[PBEsol] MnCo2PdNi4 (P-4m2, #115): density of states within about 0.2 eV of the Fermi level = 1.405 states/eV per atom, spin polarisation near the Fermi level = -40.73 %, largest spin moment on one atom = 2.965 μB, magnetocrystalline anisotropy (positive for an easy axis) = -0.013 meV/atom, magnetocrystalline anisotropy per volume (positive for an easy axis) = -0.182 MJ/m³, orbital moment of the most magnetic element = 0.006 μB
[HSE06] Ta3ZnN (Cmcm, #63): density of states within about 0.2 eV of the Fermi level = 0.279 states/eV per atom